Computed values

In2O3 in the amorphous state, reaction In-O + H2 → In-H + H-O of one molecule with one In-O bond, at one 2.23 Å bond picked as typical, with the attacked In bonded to 6 O, and the leaving O to 4 In at angles of 101°, 103° and 114° to the bond
functional: r2SCAN+rVV10
remark: this method missed its lab check on reaction energies; a learned potential made the glass; other bonds change too; the search is unsure in glasses with a metal; reducing the cations instead may be far more favourable
overall reaction energy from the free gas molecule and guest-free glass to the product (negative if downhill): 1.02 eV